DFT results

We ran GGA-PBEsol on a Ni-on-Cu substitution (Ni$_{Cu}$) in CuIrAl (Pmmm) (1/8 substitution) and found that its density of states within about 0.4 eV of the Fermi energy is 0.464 states/eV per atom.

We ran GGA-PBEsol on an Ag-on-Mg substitution (Ag$_{Mg}$) (site 2 of 2) in Mg$_6$AlSn (P$\bar{6}$m2) (1/18 substitution) and found that its density of states within about 0.4 eV of the Fermi energy is 0.415 states/eV per atom.